cubic MgPdIn [F-43m], wavelength: 633, thickness: 10 by PBEsol, for the best-conducting or the mean polarisation (remark: above a zero of ε1 at 3.01 eV that is too damped to count) → Epl of the lowest plasmon mode (best-conducting or average polarization) 6.79 eV
tetragonal Ca2LaAlO5 [P4mm] by PBEsol, at 300 K with vibrations → V(300 K) from PBEsol including phonons 12.78 A^3/atom
monoclinic Ta2ReSe6 [Cm] by DFT-PBE → density 7.82 g/cm3, formation energy with respect to competing phases -29 meV per atom, crystal binding energy relative to isolated atoms 5.13 eV atom⁻¹, total DOS at the Fermi energy 0.30 per eV per atom
monoclinic SbSCl [Pm] by r²SCAN+D4 → formation energy -0.59 eV atom⁻¹